Computed values

1. Ti2AgPtGa2 (P-6m2): SevenNet-l3i5 (machine-learned potential) (remark: without LO-TO splitting) highest optical phonon frequency at Γ 221 cm^-1
2. Ge2As2S5 (P-3m1): DFT (LDA) B_0 53 GPa